[RPBE] VTe2, nanosheet, fixed MoTe2 cell: ionization energy = 4.91 eV
[PET-MAD-S 1.6 (machine-learned potential)] trigonal VSiC2 (P3m1): bulk modulus B = 211 GPa
[PBEsol] hexagonal WRu (P-6m2): electronic density of states near the Fermi level (within about 0.2 eV) = 0.791 states/eV per atom, mean Fermi velocity ⟨vF⟩ = 5.152 10⁵ m/s, shear modulus (VRH average) = 132.4 GPa, aggregate Young's modulus Y (VRH) = 349.8 GPa, elastic stiffness c11 = 506.9 GPa, elastic stiffness c12 = 278.8 GPa
[PBEsol] delafossite ScCuO2 (R-3m): electron effective mass = 0.66 m0
[PET-OMAD-S (machine-learned potential)] orthorhombic W2MoO9 (Cmmm): shear modulus (VRH average) = 108.1 GPa, aggregate Young's modulus Y (VRH) = 268.3 GPa
[PBE] cubic NaBaLaTeO6 (F-43m): V/N = 14.1 Å^3/atom
[r²SCAN+rVV10] trigonal TaNb5CN5 (P3m1): electronic density of states near the Fermi level (within about 0.4 eV) = 0.427 states/eV per atom
[MACE-MPA-0 (machine-learned potential)] tetragonal ZnGeSi2P4 (I-4) (remark: doubtful: it relaxed to a cell whose proportions differ from the given one's by over 8%): shear modulus (VRH average) = 9.68 GPa, aggregate Young's modulus Y (VRH) = 27.63 GPa, elastic stiffness c11 = 86.45 GPa, elastic stiffness c12 = 47.44 GPa, elastic stiffness c13 = 55.40 GPa, elastic stiffness c33 = 82.23 GPa
[LDA] monoclinic Ge4S3Se5 (C2), biaxially strained by +2% in the (001) plane (remark: doubtful): direction-averaged hole mass mh (harmonic mean) = 1.813 m0
[GFN1-xTB (tight binding)] hexagonal Ti4AlN3 (P63/mmc), (0001) in-plane biaxial strain of +2%, no out-of-plane cell relaxation: lowest optical phonon frequency at Γ (imaginary shown as negative) = 54.38 1/cm
[LDA] rhombohedral NbReS4 (R3m), P = 1.5 GPa: electronic density of states near the Fermi level (within about 0.2 eV) = 0.640 states/eV per atom, maximum site-projected spin moment = 0.000 Bohr magnetons
[GFN1-xTB (tight binding)] MoSSe, sheet: calculated band gap = 1.23 eV
[GW (G₀W₀@PBE)] tetragonal YNbO4 (P-4m2): calculated band gap = 2.85 eV; vs experiment: YNbO4 (C2/c): optical gap 4.1 eV (absorbance spectrum)
[revPBE] PdAuSn8 (C222), +3% uniaxial strain along [010]: electronic density of states near the Fermi level (within about 0.2 eV) = 0.458 states/eV per atom
[rev-vdW-DF2] monoclinic Sn4SSe3 (Pm), [001] axis strained uniaxially by -1%: largest Sn–ligand distance in the first coordination shell = 2.815 angstrom, average lateral strain = 0.216 %
[PBE] hexagonal Ti3Co3Ge2Si (P-6), biaxially strained by +1.5% in the (10-10) plane: electronic density of states near the Fermi level (within about 0.2 eV) = 0.767 states/eV per atom, near-EF spin polarization = 5.75 %, maximum site-projected spin moment = 0.147 Bohr magnetons, strain-induced change in total energy = 4.867 meV/atom, average of the two in-plane principal stresses (tension taken as positive) = 4.317 GPa